- Ba2Cd(HPO4)2(H2PO4)2 (P21/c): DFT-r2SCAN E$_{form}$ -2.18 eV atom⁻¹
- YbTe3O8 (P-1): DFT-r2SCAN E$_{form}$ -1.56 eV atom⁻¹
- Ba2BiAmO6 (C2/m): DFT-r2SCAN E$_{form}$ -2.55 eV atom⁻¹
- triclinic OsAg$_2$RbBr$_8$ (P-1): r2SCAN+rVV10 E$_{form}$ -0.57 eV atom⁻¹
- triclinic PaPbLi$_2$Br$_8$ (P-1): r2SCAN+rVV10 E$_{form}$ -1.51 eV atom⁻¹
- triclinic C$_{18}$H$_8$BrClF$_2$O$_3$ (P-1): r2SCAN+rVV10 E$_{form}$ -0.24 eV atom⁻¹
- K3Y2AcSe6 (C2/m): r2SCAN+rVV10 E$_{form}$ -2.06 eV atom⁻¹
- tetragonal AgCo$_3$Sc$_4$ (P4/mmm): DFT-r2SCAN E$_{form}$ -0.31 eV atom⁻¹
- orthorhombic V$_2$CoMg$_2$O$_8$ (Cmce): r2SCAN+U E$_{form}$ -2.49 eV atom⁻¹
- tetragonal Pt$_4$LaCa$_3$ (P4/mmm): DFT-r2SCAN E$_{form}$ -1.02 eV atom⁻¹
- monoclinic ScTlI$_4$ (C2/m): r2SCAN+rVV10 E$_{form}$ -1.16 eV atom⁻¹
- tetragonal Ru$_5$MgSi$_4$ (P4/mmm): DFT-r2SCAN E$_{form}$ -0.57 eV atom⁻¹
- orthorhombic Pt$_5$RhY$_6$ (Immm): DFT-r2SCAN E$_{form}$ -1.21 eV atom⁻¹
- rhombohedral NaZnC$_2$O$_6$ (R-3): DFT-r2SCAN E$_{form}$ -1.51 eV atom⁻¹
- SmOsSi3 (I4mm): DFT-r2SCAN E$_{form}$ -0.65 eV atom⁻¹
- LiBi2IrO6 (P2_1/c): DFT-r2SCAN E$_{form}$ -1.29 eV atom⁻¹